Computed values

r2SCAN gives the W-O pair (W on Mo's site and interstitial O) in Mo (space group Im-3m) (108-site supercell, 3.79 Å apart, sharing 1 host neighbour, O beside 4 Mo) (remark: not checked against measurements) a binding energy (positive if they attract) of -0.018 eV.

RPBE on rescaled r2SCAN geometries predicts that the B-N pair (interstitial B and interstitial N) in hexagonal ruthenium metal (Ru) (space group No. 194) (96-site supercell, B–N distance 4.30 Å, no shared host neighbors, B coordinated by 6 Ru and N by 6 Ru) (remark: not checked against measurements; may not be converged with the cell's size; may not be converged with the k-mesh) has a binding energy (positive if they attract) of 0.039 eV.